DFT results

We ran PBEsol on HSE06 geometries on Li on Mg's site next to Sc on Mg's site in MgO (Fm-3m) (charge +1, spin 1/2, about Cs symmetry, nucleus: Mg with 6 O at 2.01 to 2.21 Å, 2.21 Å from the atom with the most spin) (remark: HSE06, which gave the structure, may spread the hole too far) and found that its ²⁵Mg NQCC is 1.65 MHz and its ∫(ρ↑ − ρ↓) dV over the atom's Voronoi cell is 0.003 electrons.